Calculated properties

## B3N (space group Cmmm)
LAK results
near-Fermi-level density of states (DOS, window half-width ≈ 0.2 eV): 0.119 states/eV per atom

## Y2Mn3NiSi4 (space group P-4m2)
r²SCAN results
near-Fermi-level density of states (DOS, window half-width ≈ 0.2 eV): 0.435 states/eV per atom
largest on-site spin moment: 3.339 μB

## Pb2Mo2NO5 (space group P4/mmm)
r2SCAN+rVV10 results
near-Fermi-level density of states (DOS, window half-width ≈ 0.2 eV): 0.261 states/eV per atom

## YFe2Al2 (space group I4/mmm)
PBEsol results
near-Fermi-level density of states (DOS, window half-width ≈ 0.2 eV): 1.050 states/eV per atom
spin polarisation of the electronic states near the Fermi level: -36.54 %
GH: 44.59 GPa
aggregate Young's modulus Y (VRH): 118.0 GPa
elastic stiffness c11: 168.5 GPa
elastic stiffness c12: 75.56 GPa

## RuGe (space group P63/mmc), started as NiAs type
MS2 results
near-Fermi-level density of states (DOS, window half-width ≈ 0.2 eV): 0.498 states/eV per atom
structural energy difference relative to the P213 form: 188.4 meV per atom

## B2 YbZn (space group Pm-3m)
r²SCAN results
remark: doubtful: the average over energy may be far from the value at the Fermi level itself, and can even change the other way
near-Fermi-level density of states (DOS, window half-width ≈ 0.2 eV): 1.494 states/eV per atom

## LiYbAg2Sb2 (space group P-3m1), +3% isotropic strain within the (0001) plane
r²SCAN results
remark: doubtful: the average over energy may be far from the value at the Fermi level itself, and can even change the other way
near-Fermi-level density of states (DOS, window half-width ≈ 0.2 eV): 1.022 states/eV per atom

## CV2 (space group P-3m1), +2% biaxial strain in the (11-20) plane, other dimensions held
v2-sregTM results
remark: doubtful: the average over energy may be far from the value at the Fermi level itself, and can even change the other way
near-Fermi-level density of states (DOS, window half-width ≈ 0.2 eV): 0.455 states/eV per atom